DFT results

a regular Si atom (as a self-trapping site) near the interface of SiO2 on Si3N4 (5.4 Å into the amorphous Si3N4 from interface 1, at a site bonded to 4 N, Fermi level at the VBM of amorphous Si3N4) was studied in HISS (remark: one site in one model; not checked against measurements), where its formation energy from the neutral site as built, charge 0 equals 0.00 eV. The reaction Ti-O + HCl → Ti-Cl + H-O of one molecule with one Ti-O bond in TiO2 in the amorphous state (at a typical 2.03 Å bond making Ti–O–Ti angles of 107° and 118°, target Ti bonded to 6 O, leaving O to 3 Ti) was studied in rev-vdW-DF2 on r2SCAN+rVV10 geometries (remark: the same calculation in r2SCAN+rVV10 missed its lab check on reaction energies; a learned potential made the glass; other bonds change too; the search is unsure in glasses with a metal; the molecule splits at another bond first), where its energy of reaction from the separated gas molecule and glass, negative when energetically favored equals 1.36 eV. Randomly distributed Al_Si substitutional defects in CoSi2 in Fm-3m (5.8 defects per 100 lattice sites, i.e. 9% of the Si sublattice) was studied in GGA-PBEsol, where its ρ equals 5.03 g/cm³ and its volumetric strain with respect to the ideal crystal with an equal number of sites (error bar of at least 0.5 percentage points) equals 1.2 %. Within DD-PBE0 on HSE06 geometries, a substitutional Au atom adjacent to vanadium in an interstitial position in Si (charge 0, spin 1, about C3v symmetry, nucleus: Au with 4 Si at 2.34 to 2.44 Å and 1 V at 2.58 Å, part of the defect, 2.58 Å from the atom with the most spin) (remark: transition-metal guests' couplings missed their lab check) is found to have an isotropic hyperfine parameter a for ¹⁹⁷Au of -13.4 MHz and a b(¹⁹⁷Au) (A_∥ = A_iso + 2b) of -1.06 MHz.